Computed values

When a two-dimensional (2D) nanosheet of 1T-hafnium diselenide (4 ML) is calculated with r2SCAN+D3(BJ), the electron affinity (EA) is 5.0 eV.